Within r²SCAN, a Ga atom (bonded to 5 O; 2.92 Å from the defect) at interstitial H (charge -1; as a hydroxyl; nearest metals Ga at 2.5 Å, Ga at 2.6 Å, Ga at 2.9 Å, Ga at 3.2 Å and Ga at 3.2 Å) in amorphous Ga$_{2}$O$_{3}$ (remark: not checked against measurements; a learned potential made the glass; it may ionize in a larger cell; metals trap two of the electrons; without the cell's charged background, about 0.2 eV higher per unit of positive charge; with the core hole its sign may differ) is found to have an initial-state Ga 1s binding-energy shift (relative to its element's mean in the defect-free film) of -0.44 eV and an initial-state Ga 1s binding-energy shift (relative to the same atom without the defect) of -0.29 eV.